## zinc tungstate (ZnWO<sub>4</sub>) in C2/c
r2SCAN+rVV10 results
elastic constant C<sub>11</sub>: 281 GPa
elastic constant C<sub>12</sub>: 34.4 GPa
elastic constant C<sub>13</sub>: 103 GPa
elastic constant C<sub>22</sub>: 44.2 GPa
elastic constant C<sub>23</sub>: 28.7 GPa
elastic constant C<sub>33</sub>: 179 GPa

## Mn<sub>24</sub>Ta<sub>5</sub> in I-43m
r²SCAN results
elastic constant C<sub>11</sub>: 217 GPa
elastic constant C<sub>12</sub>: 16.3 GPa
elastic constant C<sub>44</sub>: 60.5 GPa

## K3GdAs2S8 in C2/c
r2SCAN+rVV10 results
elastic constant C<sub>46</sub>: 0.3 GPa

## N<sub>2</sub>ScZr<sub>2</sub> in Immm
r²SCAN results
elastic constant C<sub>11</sub>: 320 GPa
elastic constant C<sub>12</sub>: 82.8 GPa
elastic constant C<sub>13</sub>: 69.2 GPa
elastic constant C<sub>22</sub>: 403 GPa
elastic constant C<sub>23</sub>: 99.0 GPa
elastic constant C<sub>33</sub>: 264 GPa